monoclinic hafnium oxide, aluminum–fluorine defect pair (Al_Hf–F_i), charge -1, spin 1/2, about C1 symmetry, nucleus: Hf with 8 O at 2.04 to 2.33 Å, 2.22 Å from the atom with the most spin by DFT-HSE06 (remark: this charge is never the stable one; the isotropic part lacks core polarization) → isotropic hyperfine coupling constant of ¹⁷⁷Hf -21.9 MHz, ¹⁷⁷Hf dipolar HFC A_dip (A∥ = A_iso + 2A_dip) -0.56 MHz